| compound | symmetry | functional | net magnetization [μB per atom] |
|---|---|---|---|
| Mg₄TiSiO₈ | P2₁/m, #11 | r2SCANh | 0.00 |